r²SCAN+rVV10 gives SrHg2Cl6 in C2/m a monolayer electron affinity of 5.00 eV, a single-layer thickness (outermost atoms, center to center) of 5.93 Å, a repeat distance per layer in the bulk of 8.65 Å and a shortest interatomic distance between layers of 3.28 Å.